First-principles data

the (100) TaIrSi₂ surface [Pmn2₁] (8.3 Å thick film) was studied in DFT-LDA, where its near-Fermi-level density of states (DOS, window half-width ≈ 0.2 eV) equals 0.574 states/eV per atom.